Simulation summary

Q: What does harmonic transition-state theory on optB88-vdW//rev-vdW-DF2 give for the bond scission of adsorbed WO(OH) that gives WO$_2$* and H* on tungsten (110) (remark: the same calculation in rev-vdW-DF2 missed its lab check on barriers)?
A: The log10 k$_{fwd}$ (s⁻¹) at 200 °C is 7.1, the log10 k$_{fwd}$ (s⁻¹) at 300 °C is 8.2, the log10 k$_{fwd}$ (s⁻¹) at 400 °C is 8.9 and the common logarithm of the rate constant of the back reaction in s⁻¹ per site, at 300 °C and unit coverages is 1.1.

Task: estimate the r²SCAN+rVV10 result for (3-aminopropyl)triethoxysilane adsorbed on amorphous SiO2 with 4.1 Si-CH3 per nm² (coverage 0.69 per nm², intact) (remark: one small patch, and a learned potential made the glass).
Answer: distortion energy of the surface on adsorption 0.07 eV, adsorbate contribution to the deformation energy 0.08 eV, ΔE$_{int}$ of the deformed adsorbate and slab -1.01 eV and adsorption energy contribution from nonlocal vdW correlation -0.67 eV

Task: estimate the r²SCAN+rVV10 result for HfO$_2$ in the antipolar Pbca structure, dual-substituted on the cation sublattice with 12.5% Lu and 12.5% Ta (relaxed lattice parameters and positions (zero stress), one Hf$_{24}$Lu$_4$Ta$_4$O$_{64}$ SQS, no configurational averaging).
Answer: volume per cation site 32.98 Å3

Q: What does HSE06-D3(BJ)//r²SCAN+rVV10 give for the reaction Si-H* + PH2(tBu) → Si-PH(tBu)* + H2 (PH2(tBu) = (tert-butyl)phosphine) on H-terminated Si(110) (one H per top-layer Si atom) (1.25 nm² of surface per supercell) (remark: r2SCAN+rVV10 missed its lab check on barriers)?
A: The activation barrier relative to the adsorbed state is 1.91 eV and the E$_{TS}$ − E(separated reactants) is 1.53 eV.

Q: What does r²SCAN give for a Zn atom (bonded to 4 O; 2.44 Å from the defect) at an O vacancy holding one H (charge +1; as H on metal; the missing O was bonded to 1 Ga and 2 Zn; nearest metals Ga at 1.7 Å, Zn at 1.8 Å, Zn at 2.4 Å, Zn at 3.3 Å and Zn at 3.4 Å) in low-density amorphous InGaZnO$_4$ (5.53 g/cm³) (remark: not checked against measurements; a learned potential made the glass; without the cell's charged background, about 0.2 eV higher per unit of positive charge; with the core hole its sign may differ)?
A: The initial-state Zn 1s core-level binding energy shift relative to the Zn average in the defect-free film is 0.28 eV and the defect-induced initial-state shift in the Zn 1s binding energy of the same atom is 0.49 eV.

Task: estimate the r²SCAN result for C bound to the N vacancy in tantalum(III) nitride (space group #187) (remark: not checked against measurements).
Answer: log₁₀ c$_v$ for 50% C trapping at 100 °C (c$_v$ in vacancies per host atom) -129.1, log₁₀ c$_v$ for 50% C trapping at 400 °C (c$_v$ in vacancies per host atom) -71.2 and log₁₀ c$_v$ for 50% C trapping at 800 °C (c$_v$ in vacancies per host atom) -44.4

Q: What does r²SCAN + a Boltzmann size-effect model give for S-phase Al$_2$CuMg (J ⟂ [1$\bar{1}$0] within the (111) surface plane, single crystal, Fuchs-Sondheimer-type diffuse surfaces with p = 0) (remark: not checked against measurements; its bulk resistivity comes from a calculation that missed its lab check)?
A: The ρ$_{film}$ (5 nm, 295 K) is 18.0 μΩ cm, the ρ$_{film}$ (10 nm, 295 K) is 11.9 μΩ cm and the ρ$_{film}$ (20 nm, 295 K) is 8.61 μΩ cm.

Task: estimate the a collision-limit estimate on ωB97M(2)//PBE0-D3(BJ) with Lindemann falloff result for the gas-phase reaction Ru(acac)3 → Ru(CH3C(O)CHCO)(acac)2 + CH3 (acac: acetylacetonate) (remark: not checked against measurements).
Answer: lg(k$_{upper}$ / s⁻¹) at 300 °C, 100 Pa of N$_2$ -4.5

Q: What does collision-limit rate theory on ωB97M-V//ωB97X-D3(BJ) give for the protonolysis reaction GaF$_3$(g) + N$_2$H$_4$(g) → Ga(NH$_2$NH)F$_2$(g) + HF(g) (remark: this method missed its lab check on rates; no saddle was found, and the real rate may be far lower; the pair may be trapped as a complex)?
A: The log10 k$_∞$ at 100 °C (upper limit, k$_∞$ in cm³ molecule⁻¹ s⁻¹) is -13.8, the log10 k$_∞$ at 200 °C (upper limit, k$_∞$ in cm³ molecule⁻¹ s⁻¹) is -12.8, the log10 k$_∞$ at 300 °C (upper limit, k$_∞$ in cm³ molecule⁻¹ s⁻¹) is -12.2 and the log10 k$_∞$ at 400 °C (upper limit, k$_∞$ in cm³ molecule⁻¹ s⁻¹) is -11.7.

Q: What does binary-encounter-Bethe (BEB) theory on Hartree-Fock orbitals with an ωB97M-V threshold give for gaseous nBuNH2 (name: butylamine) (remark: not checked against measurements)?
A: The total electron-impact ionization cross section at 10 eV is 0.0890 Å², the total electron-impact ionization cross section at 12 eV is 0.351 Å², the total electron-impact ionization cross section at 15 eV is 1.30 Å², the total electron-impact ionization cross section at 20 eV is 4.08 Å², the total electron-impact ionization cross section at 30 eV is 8.45 Å² and the total electron-impact ionization cross section at 50 eV is 12.3 Å².

Q: What does binary-encounter-Bethe (BEB) theory on Hartree-Fock orbitals with an ωB97M-V threshold give for gaseous GaClBr (name: bromochlorogallium) (remark: not checked against measurements)?
A: The total electron-impact ionization cross section at 70 eV is 9.90 Å², the total electron-impact ionization cross section at 100 eV is 9.42 Å², the total electron-impact ionization cross section at 200 eV is 7.32 Å², the total electron-impact ionization cross section at 500 eV is 4.34 Å² and the total electron-impact ionization cross section at 1000 eV is 2.68 Å².

Q: What does ωB97X-D3(BJ) give for gaseous SnCl3(OSiH3)⁺ (doublet, cation of: trichloro(siloxo)tin) (remark: the ion is at best metastable)?
A: The Hirshfeld atomic charge of Sn is 0.70 e, the lowest Cl Hirshfeld atomic charge is -0.06 e, the most positive Hirshfeld charge on a single Cl atom is -0.04 e, the Hirshfeld charge on the siloxo ligand is 0.45 e, the Hirshfeld atomic spin population of tin is 0.01 and the minimum Hirshfeld atomic spin population ρ$_s$(Cl) is 0.00.

Task: estimate the PBEsol ΔSCF on r²SCAN+rVV10 geometries result for a C atom (bonded to 3 H and N; one of 6 alike) of intact adsorbed HfCp(NMe2)3 on clean TiN(100) (adsorbate coverage of 0.86 per nm²) (remark: not checked against measurements; the hole is probably overscreened in this small cell).
Answer: ΔBE(C 1s) vs. C bonded to 3 H and N in HfCp(NMe2)3(g) (adsorbate-free surface work function added) -1.85 eV

Q: What does PBEsol give for a lattice vacancy (VRh) in elemental rhodium (space group #225) (remark: this method missed its lab check)?
A: The isotropic elastic dipole (positive for lattice expansion) is -8.9 eV.

Q: What does rev-vdW-DF2 give for RuF* → Ru* + F* on B-precovered Ru(0001) (23.6 B/nm²) (slab area 1.02 × 10⁻¹⁴ cm² per cell) (remark: this method missed its lab check on clean surfaces' barriers; the layer has a lower arrangement that the search missed; the search may have missed a lower arrangement of the layer; only an estimate, as no saddle converged; the top lies below the separated reactants or products)?
A: The activation energy from the adsorbed reactant is -0.01 eV and the transition-state energy relative to that on the clean surface, both referenced to the gas phase is -2.30 eV.

Q: What does PBE0-D3(BJ)/SMD//B3LYP-D4 with no outer waters give for the aqueous conversion of [In(C2H7O7P2)(H2O)4]²⁺ (octahedral, singlet, ligand bound by 2 phosphoryl O, protonated at alcohol O and phosphoryl O ×3) to [In(C2H7O7P2)(H2O)6]²⁺ (pentagonal bipyramidal, singlet, ligand bound by 1 phosphoryl O, protonated at alcohol O and phosphoryl O ×3) (balanced by liquid water; ligand, in any protonation state: 1-hydroxyethane-1,1-diphosphonate) (remark: not checked against measurements)?
A: The ΔG° at 25 °C is 35.8 kJ mol⁻¹.